interstitial H in amorphous InGaZnO4, 168-atom sample no. 6 / HISS + transition-state theory with r2SCAN prefactors (remark: a learned potential made the glass; the activation energy is too high, to judge by measurements) / activation energy E_a for diffusion of the defect with charge +1 between 100 and 400 °C: 1.34 eV / log10 of the diffusion prefactor in cm²/s (charge +1, 100 to 400 °C): -1.6